Within DFT-PBEsol, MgInSnP (P4mm, No. 99) is found to have a softest optical mode frequency at q = 0 (negative if unstable) of 32.54 cm^-1.

Rh4PtNi (Pm) was studied in MACE-MPA-0 (machine-learned potential), where its softest optical mode frequency at q = 0 (negative if unstable) equals 79.49 cm^-1.

Within DFT-PBEsol, VCrMnGe (F-43m) (remark: doubtful) is found to have a softest optical mode frequency at q = 0 (negative if unstable) of 209.6 cm^-1.

Within EAM (force field), Ta₄W₅ (P-3m1, No. 164) is found to have a softest optical mode frequency at q = 0 (negative if unstable) of 88.63 cm^-1.

Sr2AuIn (Amm2) was studied in MACE-MPA-0 (machine-learned potential), where its softest optical mode frequency at q = 0 (negative if unstable) equals 58.82 cm^-1.

CBrN (P4/nmm, No. 129) (P = 1.5 GPa) was studied in HSE06+D3, where its softest optical mode frequency at q = 0 (negative if unstable) equals 67.47 cm^-1.

Within MACE-MPA-0 (machine-learned potential), Li₂RhGa (F-43m, No. 216) is found to have a softest optical mode frequency at q = 0 (negative if unstable) of 166.1 cm^-1.

Within DFT-PBEsol, CaCu₆Si₂ (P4/mmm, No. 123) is found to have a softest optical mode frequency at q = 0 (negative if unstable) of 60.75 cm^-1.

CaC₂ (I4/mmm, No. 139) (+1.5% biaxial strain parallel to (001)) was studied in DFT-PBEsol, where its softest optical mode frequency at q = 0 (negative if unstable) equals 209.4 cm^-1, its mean electronic dielectric constant ε∞ equals 4.101, its polarization-averaged long-wavelength refractive index equals 2.025 and its extraordinary minus ordinary refractive index equals 0.281. Measurements on unstrained CaC2 (I4/mmm) find a size of the birefringence of 0.05 (at 589 nm). Measurements on unstrained CaC2 (tetragonal, I4/mmm) find a refractive index of 1.75 (at 589 nm, single value).

TaCoNiPt (F-43m) was studied in EAM (force field), where its softest optical mode frequency at q = 0 (negative if unstable) equals 125.9 cm^-1.

ordered Fe₃Ga₀.₅Al₀.₅ (P4/mmm, No. 123) was studied in DFT-PBEsol, where its softest optical mode frequency at q = 0 (negative if unstable) equals 161.6 cm^-1.

C16H6N4O4 (P21) (at 6 GPa) was studied in r2SCAN+D3(BJ), where its softest optical mode frequency at q = 0 (negative if unstable) equals 48.43 cm^-1.

Within r2SCAN+D3(BJ), SnF4 (C2/c) (at 1 GPa) is found to have a softest optical mode frequency at q = 0 (negative if unstable) of 123.0 cm^-1.

Within SevenNet-l3i5 (machine-learned potential), Al₂B₄SbAs₅ (Cm, No. 8) is found to have a softest optical mode frequency at q = 0 (negative if unstable) of 61.89 cm^-1.

MgTa₂Pt₄Zn (R-3m, No. 166) was studied in DFT-PBEsol, where its softest optical mode frequency at q = 0 (negative if unstable) equals -38.27 cm^-1.

Within MACE-MPA-0 (machine-learned potential), YAl₂ (Fd-3m, No. 227) is found to have a softest optical mode frequency at q = 0 (negative if unstable) of 113.9 cm^-1.